Calculated properties

K2TbScTe4 [P2/m]
functional: r²SCAN+rVV10
hole mass (along a): 0.33 m_e
hole mass (along b): 0.34 m_e
hole mass (normal to the ab plane): 2.4 m_e

ZrInCuSe2S [Cmcm]
functional: DFT (r2SCAN)
hole mass (along b): 0.18 m_e
hole mass (along c): 0.32 m_e
hole mass (along a): 0.63 m_e

Ca7LiGe3H3 [Pnma]
functional: DFT (r2SCAN)
hole mass (along c): 2.8 m_e
hole mass (along b): 3.5 m_e
hole mass (along a): 5.5 m_e

KNaS2H2 [C2/m]
functional: r²SCAN+rVV10
hole mass (along b): 0.48 m_e
hole mass (at 9° from a): 1.5 m_e
hole mass (at 9° from the normal to the ab plane): 13 m_e

C12OBr10 [P-1]
functional: r²SCAN+rVV10
hole mass (at 7° from a): 2.7 m_e
hole mass (at 15° from [01−1]): 9.5 m_e
hole mass (at 18° from [1−1−1]): 16 m_e

RbPmMo2O8 (rubidium promethium molybdenum oxide) [P-3m1]
functional: DFT (r2SCAN)
hole mass (in the ab plane): 4.2 m_e
hole mass (along c): 5.9 m_e

K2WBr6 (potassium tungsten bromide) [I4/m]
functional: r²SCAN+U+rVV10
hole mass (in the ab plane): 11 m_e
hole mass (along c): 13 m_e

ZrNb6Cl18 (zirconium niobium chloride) [R-3]
functional: r²SCAN+rVV10
hole mass (in the ab plane): 15 m_e
hole mass (along c): 6.4 m_e

Cs2LiAlAs2 [Ibam]
functional: r²SCAN+rVV10
hole mass (along a): 1.4 m_e
hole mass (along c): 1.8 m_e

MgCd2MnTe4 [Pmm2]
functional: r²SCAN+rVV10
hole mass (along b): 0.68 m_e
hole mass (along c): 0.96 m_e
hole mass (along a): 2.2 m_e

CaGa2Se4 (calcium selenogallate) [I422]
functional: r²SCAN+rVV10
hole mass (in the ab plane): 0.58 m_e
hole mass (along c): 1.2 m_e

Cs2AgAuH6 (cesium silver gold hydride) [I4/mmm]
functional: DFT (r2SCAN)
hole mass (in the ab plane): 0.51 m_e
hole mass (along c): 1.8 m_e

Zn2CrF6 (zinc chromium fluoride) [P21/c]
functional: r²SCAN+U
hole mass (at 26° from [101]): 12 m_e

SrPdSe2O6 [C2/c]
functional: DFT (r2SCAN)
hole mass (at 26° from [10−1]): 1.3 m_e
hole mass (across that direction): 2.8 m_e

CsLuS2 [R-3m]
functional: r²SCAN+rVV10
hole mass (in the ab plane): 0.61 m_e
hole mass (along c): 5.0 m_e

SrPdF6 [R-3m]
functional: DFT (r2SCAN)
hole mass (in the ab plane): 4.1 m_e
hole mass (along c): 12 m_e